B3LYP predicts that tetragonal Na3PS4 [P-421c] (remark: the highest of several in any direction) has an ωLO(q → 0) of 553 cm-1. PBE0 gives spinel Cr2ZnO4 (remark: the highest of several) an ωLO(q → 0) of 723 cm-1. r2SCAN0 gives tetragonal BiOBr (remark: the highest of several in any direction) an ωLO(q → 0) of 555 cm-1. LDA gives pyrochlore Ti2Y2O7 (remark: the highest of several) an ωLO(q → 0) of 734 cm-1. PBE+D3 predicts that corundum-type Mg4Ta2O9 [P-3c1] (remark: the highest of several in any direction) has an ωLO(q → 0) of 790 cm-1. r2SCAN gives spinel Cr2CdO4 [Fd-3m, #227] (remark: the highest of several; with HSE06's ε∞) an ωLO(q → 0) of 688 cm-1. Experiment gives EuF2 (Fm-3m) a zone-centre LO phonon of 347 cm⁻¹ (fluorite, 298 K). vdW-DF2 gives EuF2 [Fm-3m] (remark: the same as its TO mode, since it is a metal in this method) an ωLO(q → 0) of 169 cm-1. HSE06 predicts that Nb3KO8 [Cmcm, #63] (remark: the highest of several in any direction) has an ωLO(q → 0) of 1028 cm-1. r2SCAN+D4 gives 1T-ZrSe2 [P-3m1] (remark: the highest of several in any direction) an ωLO(q → 0) of 263 cm-1. HSE06+D3 predicts that 3R-GaCuO2 (remark: the highest of several in any direction) has an ωLO(q → 0) of 787 cm-1. When YbTe (Fm-3m) is measured, the zone-centre LO phonon is 145 cm⁻¹ (IR). SCAN gives rock-salt YbTe (remark: the same as its TO mode, since it is a metal in this method) an ωLO(q → 0) of 118 cm-1. r2SCAN predicts that Al2MgO4 spinel (remark: the highest of several) has an ωLO(q → 0) of 857 cm-1. PBEsol predicts that WMnO4 [P2/c, #13] (remark: the highest of several in any direction) has an ωLO(q → 0) of 784 cm-1. r2SCAN+D3 gives wakefieldite (VYO4) (remark: the highest of several in any direction) an ωLO(q → 0) of 974 cm-1. r2SCAN+U, with HSE06's ε∞ gives rutile MnF2 (remark: the highest of several in any direction) an ωLO(q → 0) of 495 cm-1. PBE predicts that wolframite WNiO4 (remark: the highest of several in any direction) has an ωLO(q → 0) of 817 cm-1. r2SCANh gives yttrium aluminum garnet (Al5Y3O12) (remark: the highest of several) an ωLO(q → 0) of 867 cm-1. HSE06+D3 predicts that V3LiO8 [P21/m, #11] (remark: the highest of several in any direction) has an ωLO(q → 0) of 1126 cm-1. Experimentally, AlN (P63mc) has a zone-centre LO phonon of 912 cm⁻¹ (hexagonal, single crystal, E1, infrared spectroscopy). HSE06 gives wurtzite AlN (remark: the highest of several in any direction) an ωLO(q → 0) of 930 cm-1. r2SCAN+rVV10 predicts that SbSeI [Pnma, #62] (remark: the highest of several in any direction) has an ωLO(q → 0) of 223 cm-1. r2SCAN+D3 predicts that CoTiO3 [R-3] (remark: the highest of several in any direction; with HSE06's ε∞) has an ωLO(q → 0) of 782 cm-1. r2SCAN+D3 gives chalcostibite CuSbS2 [Pnma] (remark: the highest of several in any direction) an ωLO(q → 0) of 351 cm-1. HSE06+D3 gives wulfenite (PbMoO4) [I41/a] (remark: D3 may have made this false; the highest of several in any direction) an ωLO(q → 0) of 930 cm-1. r2SCANh gives K2CrO4 [Pnma] (remark: the highest of several in any direction) an ωLO(q → 0) of 1012 cm-1.